First-principles data

Crystal  Space group  Case  Functional  Remark  Result
Sr2SnO4  Cmce  -  hybrid DFT (HSE06)  -  electronic permittivity 3.49; lowest optical vibration at Γ -23 cm⁻¹; highest vibration at Γ, with the longitudinal shift 768 cm⁻¹
huntite-type NdGa3(BO3)4  -  -  DFT (r2SCAN)  4f levels left out  computed band gap 5.37 eV
Ga2GeSe  I-42d  gap: own, wavelength: 1550, height: 310  MPB, on r2SCAN with the gap of HSEsol  -  least pitch of two waveguides at 1550 nm 993 nm
GaNb3O9  Pmc21  (110) surface  DFT (r2SCAN)  -  surface energy 0.89 J/m2
KGaSb4  Pnma  -  perturbation theory (r2SCAN)  -  electronic permittivity, as AMSET was given it 11.5
Fe3Ge  Fm-3m  -  DFT (r2SCAN)  -  ratio of the second-greatest to the greatest of the three principal plasma energies 1; share of sunlight that a flat surface absorbs 39 %; transmittance of daylight through a film 200 nm thick 0.00 %; plasmonic quality −ε1/ε2 at 555 nm 0.40; reflectance at 555 nm 63 %; contrast of the reflectance between polarisations at 555 nm 0 points
K3Se2S  P-62m  -  perturbation theory (r2SCAN)  -  electronic permittivity, as AMSET was given it 3.2
CrSnSbO6  P42nm  -  Boltzmann equation in the hybrid HSE06  without scattering by spins  ratio of the best direction's lattice thermal conductivity to the worst's at 300 K by the Boltzmann equation in HSE06 1.25; lattice thermal conductivity in its worst direction at 300 K by the Boltzmann equation in HSE06 32.29 W/(m K); mean lattice thermal conductivity in HSE06 at 300 K 34.97 W/(m K)
Ni3(PO4)(P2O7)  P21/c  -  hybrid DFT (HSE06)  -  computed least direct gap 1.76 eV; density 3.72 g/cm³; energy above competing phases 81 meV/atom
Ca3MgTe4  Cmmm  (201) surface  r2SCAN+rVV10  -  ionization potential 4.98 eV
Pd3Ge  I4/mcm  (100) surface  r2SCAN+rVV10  -  work function 4.43 eV
ZnGa2GeN4  Pmn21  temperature: 600, bands: hse06, carriers: holes, doping: 19  strained cells' stresses (r2SCAN)  -  longitudinal modulus, as AMSET was given it 337 GPa
MnCoGe  Pnma  -  r2SCAN+DMFT at 600 K with a fixed double counting, paramagnetic, with an assumed rate for phonons  -  resistivity at 600 K by DMFT 215 μΩ cm; paramagnet's Seebeck coefficient at 600 K by DMFT -21 μV/K
CsMo3Se3  P63/m  -  r2SCAN+rVV10, with independent particles  -  film's extinction coefficient k at 193 nm 1.90; film's refractive index n at 193 nm 1.61
TaVO5  Pnma  -  r2SCAN+rVV10  -  computed band gap 2.56 eV
CaPdSn2  Cmcm  -  the bands' velocities (r2SCAN, with PBEsol's spin-orbit correction)  -  plasma energy in r2SCAN 4.65 eV
CaLa4Si3O13  P-3  -  DFT (r2SCAN)  -  volume 13.8 Å³/atom
Ca3GdTe4  Pmmm  -  DFT (r2SCAN)  -  volume 31.6 Å³/atom
MnAl4  I4/m  -  time-dependent r2SCAN  -  main peak of electron energy loss by TDDFT 16.7 eV
V4SiN3  Cmcm  -  DFT (r2SCAN)  -  formation energy -1.03 eV/atom
NaZr3N4  R-3m  -  DFT (r2SCAN)  -  spin polarisation of the current, negative for the minority spin 0.00 %; lowest plasma frequency of any direction 0.73 eV; highest plasma frequency of any direction 3.83 eV; resistivity times mean free path 26.3 10⁻¹⁶ Ω m²; resistivity times mean free path, along the best axis 17.8 10⁻¹⁶ Ω m²; resistivity times mean free path, along the worst axis 486.1 10⁻¹⁶ Ω m²
Zr5GaSb3  P63/mcm  -  Ziman's formula (on r2SCAN's electron-phonon coupling, with PBEsol's spin-orbit correction)  -  rise of the phonon-limited resistivity with temperature at 300 K in r2SCAN, with any correction for spin-orbit coupling 0.362 % per K
NaPb4S5  Immm  -  r2SCAN+rVV10  -  volume 24.9 Å³/atom
LaCuTe2  P21/c  (111) surface  DFT (r2SCAN)  -  surface energy 0.37 J/m2
RbAgHfSe3  P21/m  -  DFT (r2SCAN)  -  electron-phonon coupling λ with 0.1 holes per atom in r2SCAN 0.28; logarithmic mean energy of the phonons that couple with 0.1 holes per atom in r2SCAN 9.9 meV; superconducting temperature by anisotropic theory with 0.1 holes per atom in r2SCAN 0.0 K; superconducting temperature with 0.1 holes per atom in r2SCAN 0.0 K
YGe3  Cmcm  (021) surface  DFT (r2SCAN)  -  work function 4.49 eV
PdSnSe2  Pmn21  -  Ziman's formula (on r2SCAN's electron-phonon coupling, with PBEsol's spin-orbit correction)  -  rise of the phonon-limited resistivity with temperature at 300 K in r2SCAN, with any correction for spin-orbit coupling 0.352 % per K
Zr5O2  C2/c  -  r2SCAN with the coupling to phonons  -  Sommerfeld coefficient γ in r2SCAN, with any correction for spin-orbit coupling 7.18 mJ/(mol K²)
GaAlAsP  R3m  -  HSE06+D3  -  computed least direct gap 2.27 eV; density 4.02 g/cm³; energy above competing phases 34 meV/atom
Ti3Ge7O20  Cmmm  -  DFT (r2SCAN)  -  formation energy -2.24 eV/atom
Tl3AlCl6  Cmc21  (201) surface  r2SCAN+rVV10  -  surface energy 0.19 J/m2
SrTeO4  Pbcn  -  G₀W₀@r2SCAN  -  computed excess of the least direct gap over the band gap by G0W0, before the exciton 0.01 eV